Within r²SCAN+U, Li3Al2CrO6 [C2/m] is found to have a B$_{0}$ of 151 GPa.
CsSb5S8 [Cm] was studied in r²SCAN+rVV10, where its B$_{0}$ equals 25 GPa.